Calculated properties

When anatase TiO2 ((100) film at +0.5% biaxial strain, space group Imma, the ideal anatase cell's axes) is calculated with PBEsol on r2SCAN+rVV10 geometries (remark: not checked against measurements), the mean Born dynamical charge of titanium in the a direction is 6.61 e, the bb component of the Born effective charge tensor averaged over Ti sites is 6.49 e, the mean Ti Born charge Z* parallel to the c axis is 5.73 e, the mean Born dynamical charge of oxygen in the a direction is -3.31 e, the bb component of the Born effective charge tensor averaged over O sites is -3.24 e and the mean O Born charge Z* parallel to the c axis is -2.87 e.